With r²SCAN+rVV10, we obtain for Cd(0001) [P6₃/mmc] on top of Cu(100) [Fm-3m], coincidence cell 4 a work of separation of 2.11 J/m², a shortest distance across of 2.70 Å and a contact potential of -0.757 eV.
With r²SCAN+rVV10, we obtain for CaSe(100) [Fm-3m] on top of SnO₂(110) [P4₂/mnm] a work of separation of 0.910 J/m², a shortest distance across of 2.32 Å and an interface dipole of -1.79 eV.
With r²SCAN+rVV10, we obtain for SrMnO₃(100) [Pm-3m] on top of SrO₂(001) [I4/mmm] a work of separation of 1.28 J/m², a shortest distance across of 2.24 Å and an interface dipole of 0.896 eV.
Calculations on P-3m1 ZrTe2(0001) on I4/mcm CuAl2(101) with r²SCAN+rVV10 yield a work of separation of 0.675 J/m², a shortest distance across of 2.66 Å and a contact potential of 0.306 eV.